Simulation summary

HSE06 + transition-state theory with r2SCAN prefactors run on an interstitial N2 molecule in amorphous In-Zn oxide (In:Zn = 2:1), mean over sites beside voids (remark: a learned potential made the glass; not checked against measurements; a lower hop is often missed; one hop doesn't show how mobile it is) finished: log10 rate of the lowest-barrier N2 diffusion hop, in s⁻¹, charge state 0, T = 100 °C = -5.1, log10 rate of the lowest-barrier N2 diffusion hop, in s⁻¹, charge state 0, T = 250 °C = -0.1, log10 rate of the lowest-barrier N2 diffusion hop, in s⁻¹, charge state 0, T = 400 °C = 2.6
LAK on r2SCAN geometries run on amorphous GaZnO_x (Ga/Zn = 1/5), O atom (bonded to 2 Ga and 2 Zn; to 2 Ga and 1 Zn without the defect; 3.63 Å from the defect) at an O vacancy (charge 0; the missing O was bonded to 1 Ga and 3 Zn; nearest metals Ga at 1.6 Å, Zn at 1.7 Å, Zn at 2.6 Å, Zn at 2.8 Å and Ga at 3.2 Å) (remark: such values missed their lab check; a learned potential made the glass) finished: ¹⁷O NMR quadrupolar coupling parameter C_Q = -3.55 MHz
LAK on r2SCAN geometries run on a-In–Ga–Zn–O with cation ratio In:Ga:Zn = 5:1:6, O atom (bonded to 2 In and 1 Zn; to 2 In and 2 Zn without the defect; 2.23 Å from the defect) at an O vacancy holding two H (charge +2; as one H on metal and a hydroxyl; the missing O was bonded to 1 In and 2 Zn; nearest metals Zn at 1.9 Å, Zn at 2.0 Å, In at 2.2 Å, Zn at 2.7 Å and Zn at 3.1 Å) (remark: such values missed their lab check; a learned potential made the glass; the sign means little, as η is near 1) finished: ¹⁷O NMR quadrupolar coupling parameter C_Q = -3.96 MHz
CCSD(T)//ωB97X-D3(BJ) run on the gas-phase reaction HfCl4 + SiH3OSiOSiH3 → Hf(SiCl(OSiH3)2)Cl3, second reactant: a molecular model of a twofold Si, which is a silylene; surface modeled: silica (remark: not checked against measurements; the new group bends back onto the metal, which a surface may not allow) finished: ΔH of reaction at 298 K = -50.0 kJ/mol
HSE06 run on missing As atom with added H near the Al2O3-on-As-terminated-In0.5Ga0.5As(001) interface, at a depth of 1.1 Å in In0.5Ga0.5As, measured from interface 1 between its upper As-terminated (001) face and Al2O3 (remark: one site in one model; one charge is only metastable; this method missed its lab check) finished: +2/+1 trap level above the In0.5Ga0.5As valence band edge = 0.78 eV
r2SCAN+rVV10 run on Ir(111), with a quarter layer of O in fcc hollows (2×2), band of the skeletal bend at CH bonded to two C and Ir (the 4th highest in wavenumber of 4 such; 2 modes per cell) at the reacting site after the step RuCp2 → Ru(C5H5)* + C5H5*, 1.0 nm² cell (remark: the product may have lower forms) finished: weight of the assigned motion in the band = 52 %
HSE06 run on near-interface interstitial H atom in the pseudomorphic In0.5Ga0.5As-on-InP(001) stack, depth 3.1 Å in In0.5Ga0.5As from interface 1, As-bonded (1) at charge +1, Ga-bonded (1) at charge -1 (remark: one site in one model; a metastable level; its depth differs with its charge; this method missed its lab check) finished: 0/-1 trap level above the In0.5Ga0.5As valence band edge = 0.47 eV, (0/-1) charge transition level below the CBM of In0.5Ga0.5As = 0.04 eV, 0/-1 trap level above the InP valence band edge = 0.93 eV, (0/-1) charge transition level below the CBM of InP = 0.39 eV
HSE06 ΔSCF on r2SCAN+rVV10 geometries run on amorphous HfO2 bearing 6.7 OH groups per square nanometer, surface Hf atom (bonded to 5 O, and to O of the adsorbate; 2.9 Å below the adsorbate-free surface's top heavy atom) beside intact adsorbed Ti(OMe)4, surface coverage 0.84 nm⁻² (remark: its lab check passed, but had no case like this; one small patch, and a learned potential made the glass; a bond of the surface opens; less sure for a transition metal in a compound) finished: XPS chemical shift of Hf 4f7/2 from the substrate component = 0.34 eV
r2SCAN+rVV10//rev-vdW-DF2 run on reaction Rh(cyclo[CH2CH2CHCHCH2CHCHCH])(Cp)* → Rh(Cp)* + cyclo[CH2CH2CHCHCH2CHCHCH]* on Rh(100) (remark: the same calculation in rev-vdW-DF2 missed its lab check; an adsorbate's ring lies on the surface, and has nearly left its metal; close to its periodic image, so may depend on the cell's size; DFT didn't follow the whole path; an earlier saddle may be higher) finished: intrinsic activation energy of the surface step, from the adsorbed reactant = 0.48 eV
LAK on r2SCAN geometries run on a-In–Ga–Zn–O with cation ratio In:Ga:Zn = 3:2:1, O atom (bonded to 2 In and 1 Ga; 2.78 Å from the defect) at an O vacancy holding one H (charge +1; as H on metal; the missing O was bonded to 1 In and 2 Ga; nearest metals Ga at 1.7 Å, Ga at 2.1 Å, In at 2.5 Å, Ga at 3.0 Å and Zn at 3.6 Å) (remark: such values missed their lab check; a learned potential made the glass) finished: ¹⁷O NMR quadrupolar coupling parameter C_Q = 5.13 MHz
HSE06 run on cubic Y2O3 [Ia-3], Sn on Y's site, on the Y site with 6 O neighbours at a mean 2.28 Å, net spin 0 μB at charge +1 and 1 μB at charge 0 (remark: one charge is never the lowest (negative U)) finished: E(+1/0) - E_VBM = 4.47 eV, E_CBM - E(+1/0) = 1.19 eV
B3LYP-D4/C-PCM with 12 explicit outer waters run on [Ge(C2O4)2(OH)(H2O)]⁻(aq), octahedral, singlet, ligand bound by 4 carboxyl O; ligand, in any protonation state: oxalate finished: mean germanium–carboxyl oxygen bond length = 1.934 Å, d_avg(Ge–OH) = 1.814 Å, average Ge–OH₂ bond length = 1.900 Å, number of solute–H···OH₂ hydrogen bonds to the outer waters = 3, count of accepted hydrogen bonds from outer-sphere water = 8
r2SCAN run on BN [F-43m], interstitial H next to interstitial H, charge 0, C3v symmetry, local vibrational mode: the highest of 3, mainly a stretch of N-H finished: deuterium isotope shift of the vibrational frequency in the harmonic approximation (both defect H atoms replaced by D) = -1047.3 cm^-1, harmonic frequency ratio r = ω(H,H)/ω(D,D) for the doubly deuterated defect = 1.378, ν_harm(¹⁵N) − ν_harm(¹⁴N) for substitution of one N at a distance of 0.99 Å from the defect H = -6.1 cm^-1
RPBE//rev-vdW-DF2 run on reaction AlH3(N(CH3)3)* → AlH2(N(CH3)3)* + H* on Al-terminated Al3Ti(110) precovered with 17.1 Al per nm², supercell area of 1.4 nm² (remark: the saddle has no imaginary mode on a rigid slab) finished: intrinsic activation energy of the surface step, from the adsorbed reactant = 0.23 eV, ETS − E(gas-phase reactant) = 0.07 eV, transition-state energy relative to that on the clean surface, both referenced to the gas phase = 0.54 eV
harmonic transition-state theory on rev-vdW-DF2 run on reaction Hf(MeCp)2(CH3)* → Hf(MeCp)(CH3)* + (MeCp)* on Si-terminated HfSi(210) (axes b < c < a) (remark: this method missed its lab check on barriers) finished: log₁₀ of the forward rate constant kf (s⁻¹) at 200 °C = 9.2, log₁₀ of the forward rate constant kf (s⁻¹) at 300 °C = 9.8, log₁₀ of the forward rate constant kf (s⁻¹) at 400 °C = 10.3, base-10 logarithm of the per-site reverse rate constant in s⁻¹ at 300 °C and unit coverages = 5.5
one-shot HSE06 on r2SCAN+rVV10 orbitals and geometries run on a free-standing (111) film of 6 cation layers cut from polar orthorhombic (Pca21) ZrO2, polar axis c, with 1 × (OH⁻ added on the positive face and H⁺ added on the negative face), doped with 1 La for Zr and 1 interstitial H per 46 Å² cell, dopants in the outermost cation layer at the polarization's positive face (remark: not checked against measurements; sensitive to the arrangement of H; the k-mesh can miss a band edge) finished: ionization potential of the positively poled surface = 6.87 eV, ionization potential of the negatively polarized surface = 7.05 eV, χ (P⁺ surface) = 1.37 eV, electron affinity (negative polarization face) = 1.55 eV, computed band-gap energy (counting any surface states) = 5.50 eV
optB88-vdW//rev-vdW-DF2 run on surface reaction WCl6(ads) + AlH3(ads) → WCl5(ads) + AlH3Cl(ads) on W(110) (remark: this method puts whole depositions too far uphill) finished: ΔE of reaction with adsorbates at infinite separation = -3.75 eV
rev-vdW-DF2 run on SiH2Cl2 on Si-terminated C54 TiSi2(111) with a preadsorbed iodine density of 5.9 × 10¹⁴ atoms/cm², supercell area of 1.36 nm² (remark: the surface itself rearranges; the layer rearranges into a lower form than its reference) finished: net QTAIM charge on the adsorbate = -0.04 e, Δφ on adsorption = 0.15 eV, highest harmonic vibrational frequency of the adsorbate = 2211 cm^-1
r2SCAN+rVV10 run on a-Si3N4 with 4.3 NH2/nm² and 4.3 NH/nm², etch step (*N)2Si(OH)2 + H2O(g) + H2O(g) → (*N)Si(OH)3 + *NH + H2O(g) (H2O breaking the Si-N back bond, with a second H2O as the proton's relay; once the site has reacted with 1 H2O), cleavage of the 1.74 Å bond of the Si initially coordinated by O at 1.65 and 1.66 Å and N at 1.74 and 1.74 Å, cell area 1.16 nm² (remark: this method missed its lab check on barriers; its edge-sharing tetrahedra may be unusually reactive; one patch of a glass that a learned potential made; one site of one small amorphous model; the surface is metastable, as it has a lower form) finished: ΔE‡ relative to the adsorbed reactants = 1.38 eV, relative TS energy (separated reactants = 0) = 0.17 eV, Ea,rev (from adsorbed products) = 0.93 eV
r2SCAN ΔSCF on r2SCAN+rVV10 geometries run on clean (0001) surface of cobalt, N atom (bonded to 3 Co of the surface) of adsorbed atomic N, surface coverage 1.19 nm⁻² (remark: not checked against measurements) finished: XPS chemical shift of N 1s vs. N bonded to 3 H in NH3(g) (adsorbate-free surface work function added) = -4.30 eV, nitrogen 1s chemical shift (initial-state part, relative to nitrogen bonded to 3 H in NH3 vapour, after adding the work function of the surface without adsorbates) = 1.86 eV, final-state (FS) term of the N 1s CLS (ref. N bound to 3 H in NH3 gas, adsorbate-free surface WF added) = -6.16 eV
r2SCAN+rVV10 run on a 6-atom Zn cluster on Ru(0001), with a quarter layer of O in hcp hollows (2×2), lowest flat-lying form (remark: the slab's magnetism may be an artefact) finished: shortest Zn-Zn distance in the cluster = 2.53 Å, d_min(Ru_surf) = 2.50 Å, Σq_Bader over the cluster atoms = 1.41 e, Σm_Hirshfeld over the cluster atoms (spin only) = 0.0 Bohr magnetons, cluster adhesion energy referenced to the unrelaxed gas-phase cluster in its supported shape (positive means bound) = 9.55 eV
r2SCAN+rVV10//rev-vdW-DF2 run on decomposition of surface-bound CH3NH to surface-bound CH3 and NH on aluminum-terminated NiAl(100) (remark: not checked against measurements) finished: ΔE of reaction with adsorbates at infinite separation = -0.35 eV
r2SCAN run on amorphous InZnO_x (In/Zn = 1/5), O atom (bonded to 1 In and 3 Zn; 4.00 Å from the defect) at interstitial H (charge -1; as a hydroxyl; nearest metals Zn at 2.3 Å, Zn at 2.5 Å, Zn at 2.5 Å, Zn at 2.5 Å and In at 2.8 Å) (remark: not checked against measurements; a learned potential made the glass; it may ionize in a larger cell; metals trap two of the electrons, and in HSE06 such forms are almost never as stable as charge +1; includes a lasting rearrangement of the glass; without the cell's charged background, about 0.2 eV higher per unit of positive charge; with the core hole its sign may differ) finished: O 1s XPS binding energy shift (initial-state approximation) referenced to the mean of all O sites in the defect-free film = -0.43 eV, initial-state contribution to the O 1s binding energy shift, referenced to the same atom with no defect present = -0.12 eV
r2SCAN run on a Si dangling bond (backed by three N) with added F near the interface of Si3N4 on the polar faces of GaN, 5.1 Å into the amorphous Si3N4 from interface 2, the N face, (000-1), of GaN against Si3N4 (remark: one site in one model; the site was built around H, so may be tight; a lower structure may be missing; not checked against measurements) finished: binding energy of F relative to an interstitial F 4.7 Å into the amorphous Si3N4, EF at the valence-band maximum of GaN (positive = bound) = 3.71 eV, EB for F relative to F_i 4.7 Å into a-Si3N4 (EF at GaN midgap, EB > 0 bound) = 3.50 eV, fluorine binding energy relative to the interstitial 4.7 Å inside amorphous Si3N4, with the Fermi level at the GaN conduction band minimum (positive if bound) = 2.32 eV